Computed values

bare W(110), reaction Hf(NEtMe)4 → C12H31HfN4* + H* (by C-H scission; Hf(NEtMe)4 = tetrakis(ethylmethylamido)hafnium) at a full inhibitor layer of acetic acid (bound by AcOH → C2H3O2* + ½ H2; 7.4 per nm²), 1.48 nm² cell / rev-vdW-DF2//r²SCAN+rVV10 (remark: not checked against measurements; from a constrained structure, not a true saddle; the inhibitors move aside, over an unknown barrier) / transition-state energy (relative to the separated reactants) 3.46 eV / activation barrier (from the adsorbed state) 4.03 eV / shift of the transition-state energy by the inhibitor (inhibited less uninhibited surface, each at its best site) 6.28 eV
bare Pt(111) surface, reaction [C4H9S]* + HfCl4 → Cl* + [C4H9S]HfCl3 at a full inhibitor layer of butanethiol (bound by BuSH → C4H9S* + ½ H2; 5.4 per nm²), 1.67 nm² supercell / r²SCAN+rVV10 (remark: not checked against measurements; from a constrained structure, not a true saddle; the products lie above the transition state) / transition-state energy (relative to the separated reactants) 1.13 eV
amorphous SiO2 with 4.1 OH/nm², reaction O-H* + MoO2Cl2 → O-MoO2Cl* + HCl at a full inhibitor layer of aniline (bound by aniline + OH* → C6H6N* + H2O; 3.4 per nm²), 1.45 nm² supercell / ωB97M-V//r²SCAN+rVV10 (remark: not checked against measurements; one patch of a glass that a learned potential made; the slab has a lower form) / transition-state energy (relative to the separated reactants) 1.02 eV / activation barrier (from the adsorbed state) 1.65 eV / reaction energy (from the separated reactants to the adsorbed products) -0.24 eV / reaction energy (from the separated reactants to the separated products) 0.08 eV
bare Mo(110), reaction Mo(PhEt)2 → Mo(PhEt)* + PhEt* (Mo(PhEt)2 = bis(ethylbenzene)molybdenum) at a full inhibitor layer of bis(dimethylamino)dimethylsilane (bound by SiMe2(NMe2)2 → SiC6H17N2* + ½ H2; 2.0 per nm²), 1.54 nm² cell / r²SCAN+rVV10 (remark: not checked against measurements; a higher saddle may lie on the way; a structure isn't fully relaxed; from a constrained structure, not a true saddle; the inhibitors move aside, over an unknown barrier) / transition-state energy (relative to the separated reactants) 2.94 eV / shift of the transition-state energy by the inhibitor (inhibited less uninhibited surface, each at its best site) 6.20 eV
hydroxylated m-ZrO2(-111), bridging OH coverage 4.5 nm⁻², reaction Hf(NO3)4 → Hf(NO3)3* + NO3*, 1.33 nm² supercell / HSE06-D3(BJ)//r²SCAN+rVV10 (remark: r2SCAN+rVV10 missed its lab check on barriers; a higher saddle may lie on the way) / transition-state energy (relative to the separated reactants) -3.15 eV
bare Ru(0001) surface, reaction Hf(NMe2)4 → C8H23HfN4* + H* (by C-H scission; Hf(NMe2)4 = tetrakis(dimethylamido)hafnium) at a full inhibitor layer of CF3COOH (bound by CF3COOH → C2O2F3* + ½ H2; 6.3 per nm²), less one molecule per cell,, 1.57 nm² supercell / optB88-vdW//r²SCAN+rVV10 (remark: not checked against measurements) / transition-state energy (relative to the separated reactants) 0.14 eV / shift of the transition-state energy by the inhibitor (inhibited less uninhibited surface, each at its best site) 2.87 eV / reaction energy (from the separated reactants to the adsorbed products) -1.09 eV
bare Cu(111), reaction [C2H3O2]* + HfI4 → I* + [C2H3O2]HfI3* at a full inhibitor layer of acetic acid (bound by AcOH → C2H3O2* + ½ H2; 6.7 per nm²), less one molecule per cell,, 1.48 nm² cell / r²SCAN+rVV10 (remark: not checked against measurements; the top may be a constrained point on the way into the layer) / transition-state energy (relative to the separated reactants) -0.18 eV
amorphous Al2O3 with 7.2 OH per nm², reaction O-H* + Ru(tmm)(CO)3 → O-Ru(CO)3(tmm·H)* (Ru(tmm)(CO)3 = tricarbonyl(trimethylenemethane)ruthenium) at a full inhibitor layer of acetylacetone (enol) (bound by Hacac + OH* → C5H7O2* + H2O; 3.6 per nm²), less one molecule per cell,, 1.11 nm² cell / r²SCAN+rVV10 (remark: not checked against measurements; an unconfirmed saddle; one patch of a glass that a learned potential made; the slab has a lower form) / transition-state energy (relative to the separated reactants) 1.31 eV / activation barrier (from the adsorbed state) 1.77 eV / shift of the transition-state energy by the inhibitor (inhibited less uninhibited surface, each at its best site) 0.84 eV